Simulation summary

| Crystal | Symmetry | Functional | Largest shear thickness coupling k2 [%] | Largest clamped film e31f [C/m²] | Largest harvesting figure [GPa] |
|---|---|---|---|---|---|
| SiPN3 | Cc, No. 9 | r2SCAN | 2.2 | 0.42 | 2.5 |